crystal; symmetry; functional; a-axis lattice constant [Å]; b lattice parameter [Å]; unit-cell parameter c [Å]; ρ [g/cm3]; average nearest-neighbor distance [Å]; lattice angle β of the conventional cell [deg]
PdAuCu3; C2/c; r²SCAN; 4.484; 13.75; 4.488; 12.20; 2.609; 103.5